Crystal; Symmetry; Theory; Single-crystal elastic constant C11 [GPa]; Single-crystal elastic constant C12 [GPa]; Single-crystal elastic constant C13 [GPa]; Single-crystal elastic constant C33 [GPa]; Single-crystal elastic constant C44 [GPa]; Single-crystal elastic constant C66 [GPa]
Sr4AlP4; P42/nmc; r2SCAN+rVV10; 81.7; 46.1; 30.5; 86.4; 24.8; 38.4